Cs₂SnF₆ (space group P-3m1) was studied in HSE06, where its net magnetic moment μ equals 0.00 μB/atom.
Sr₄SiIBr₃ (space group C2/m) was studied in r²SCAN, where its net magnetic moment μ equals 0.00 μB/atom.
Within r²SCAN+rVV10, KOsI₆ (space group R-3) is found to have a net magnetic moment μ of 0.00 μB/atom.
Within optB86b-vdW, Ti₂AgGa (space group I4/mmm) is found to have a net magnetic moment μ of 0.00 μB/atom.